Simulation summary

Formula  Space group  Case  Theory  Remark  Result
Al6PAs3Sb2  Pmm2  under uniaxial strain of -1.2% in the [010] direction  MACE-MPA-0+D3(BJ) (machine-learned potential)  -  strain energy 0.894 meV per atom; uniaxial stress (tension positive) -0.993 GPa
MgZnO2  P4/mmm  under uniaxial strain of -1% in the [100] direction  rigid-ion Morse (force field)  -  strain energy 0.805 meV per atom; uniaxial stress (tension positive) -2.798 GPa
WMoS4  -  nanosheet, uniaxially strained in-plane by +6%, normal to a shortest lattice vector, remaining dimensions unchanged  GFN1-xTB (tight binding)  -  strain energy 29.37 meV per atom; uniaxial membrane stress (negative in compression) 4.832 N/m
BaSr2O3  P-3m1  under uniaxial strain of -1% in the [0001] direction  SevenNet-l3i5 (machine-learned potential)  -  strain energy 0.698 meV per atom; uniaxial stress (tension positive) -1.160 GPa
boron nitride  Fmm2  biaxially strained by +4.5% in the (010) plane, cell otherwise fixed  rev-vdW-DF2  -  strain energy 108.2 meV per atom; half-trace of the in-plane stress tensor (compression negative) 38.74 GPa
Sc2BiAlO6  R3  +2% uniaxial strain along [0001], other dimensions held  DFT-PBEsol  -  strain energy 2.947 meV per atom; uniaxial stress (tension positive) 4.213 GPa
tetragonal tungsten trioxide  P4/nmm  (100)-plane biaxial strain: -1%  DFT-r2SCAN  -  strain energy 2.160 meV per atom; half-trace of the in-plane stress tensor (compression negative) -2.526 GPa
Zr4SSe6Te  P3m1  (0001)-plane biaxial strain: -1%  GFN1-xTB (tight binding)  doubtful: it relaxed to a cell whose proportions differ from the given one's by over 8%  strain energy 1.279 meV per atom; half-trace of the in-plane stress tensor (compression negative) -0.900 GPa
TaNb2AsO10  Pm  under uniaxial strain of -2% in the [010] direction  DFT-PBEsol  -  strain energy 3.774 meV per atom; uniaxial stress (tension positive) -4.340 GPa
InGaSe2  P4/mmm  +3% biaxial strain in the (001) plane  PET-OMAD-S (machine-learned potential)  -  strain energy 10.09 meV per atom; half-trace of the in-plane stress tensor (compression negative) 2.273 GPa
In2AlSb3  P3m1  under uniaxial strain of +1% in the [11-20] direction  DFT-PBE  -  strain energy 0.465 meV per atom; uniaxial stress (tension positive) 0.496 GPa
Zn2SeTe  P2  (100)-plane biaxial strain: +2.4%  MACE-MPA-0 (machine-learned potential)  -  strain energy 8.349 meV per atom; half-trace of the in-plane stress tensor (compression negative) 2.254 GPa
Ba2ZrTiO6  P4/mmm  biaxially strained by +1.5% in the (001) plane, cell otherwise fixed  rigid-ion Morse (force field)  -  strain energy 7.435 meV per atom; half-trace of the in-plane stress tensor (compression negative) 5.523 GPa
MnFeNi2P2  Pmn2_1  under uniaxial strain of +1% in the [100] direction  PET-OMat-S (machine-learned potential)  -  strain energy 0.561 meV per atom; uniaxial stress (tension positive) 1.623 GPa
SiO2  P6222  +3% uniaxial strain along [0001], other dimensions held  Tersoff (force field)  -  strain energy 6.435 meV per atom; uniaxial stress (tension positive) 4.783 GPa
Al2PAs  P3m1  biaxially strained by -4.5% in the (11-20) plane, cell otherwise fixed  SevenNet-0 (machine-learned potential)  -  strain energy 53.98 meV per atom; half-trace of the in-plane stress tensor (compression negative) -9.387 GPa
cubic perovskite lithium barium fluoride  -  [110], [001] shear strain component = +4.5%  MACE-MPA-0+D3(BJ) (machine-learned potential)  -  strain energy 4.061 meV per atom; shearing stress (τ) 2.248 GPa
PbCdTe2  R-3m  +1% biaxial strain in the (0001) plane, other dimensions held  PET-OMat-S (machine-learned potential)  -  strain energy 1.832 meV per atom; half-trace of the in-plane stress tensor (compression negative) 0.902 GPa
GaAlAs2  C222  +1.5% biaxial strain in the (010) plane  DFT-PBE  -  strain energy 3.374 meV per atom; half-trace of the in-plane stress tensor (compression negative) 1.509 GPa
PbCaSb4O12  P-31m  under uniaxial strain of -2% in the [1-100] direction  PET-MAD-S 1.6 (machine-learned potential)  -  strain energy 3.172 meV per atom; uniaxial stress (tension positive) -3.533 GPa
GeSi7  P-43m  under uniaxial strain of +1% in the [111] direction  Tersoff (force field)  -  strain energy 1.051 meV per atom; uniaxial stress (tension positive) 1.665 GPa
SrRuO3  C2/m  -1% biaxial strain in the (100) plane  MACE-MPA-0 (machine-learned potential)  -  strain energy 0.542 meV per atom; half-trace of the in-plane stress tensor (compression negative) -0.663 GPa
gallium nitride  -  [1-100], [0001] shear strain component = +4.5%  DFT-PBE  -  strain energy 6.726 meV per atom; shearing stress (τ) 4.014 GPa
cadmium selenite  Pnma  biaxially strained by +2.4% in the (010) plane, cell otherwise fixed  DFT-PBE  -  strain energy 7.533 meV per atom; half-trace of the in-plane stress tensor (compression negative) 3.187 GPa